## Mo3Si4O8S6 (space group P-62m)
r2SCAN+rVV10 results
atomic volume: 15.9 Å^3/atom